## As3Ga3N4Sb2 [P3m1, no. 156], at 2 GPa
r2SCAN+rVV10 results
density of states within about 0.4 eV of the Fermi level: 0.317 states/eV per atom

## SnGeSb4Te8, two-dimensional structure, uniaxially strained in-plane by +1.6%, normal to a shortest lattice vector
HSE06 results
remark: doubtful: the k-points may have missed a band edge, or a crossing of bands
ionization energy: 5.4 eV

## Mg2CdO3 [C2/m], +1.5% biaxial strain in the (100) plane
PBEsol results
longest distance from Cd to its first shell of neighbours: 2.366 Å
strain normal to the (100) plane: -1.215 %

## ordered Hf0.5Zr0.5Se2 [P2_1/m, no. 11], -2% uniaxial strain parallel to [100]
SevenNet-l3i5 (machine-learned potential) results
volume: 23 Å³/atom

## Al2GaScN4 [Pm, no. 6], under biaxial strain of +3% in the (010) plane
PBE results
mean electron effective mass: 0.31 m_e

## 1T-HfSe2 [P-3m1]
PBE+D3(BJ) results
volume: 24 Å³/atom

## CaSc2Si2O8 [P-3c1]
MACE-MPA-0 (machine-learned potential) results
volume: 15 Å³/atom

## Fe2CuBa2P4 [Ibam, no. 72]
PBE results
lattice constant a: 11.55 Å
lattice constant b: 12.06 Å
lattice constant c: 5.492 Å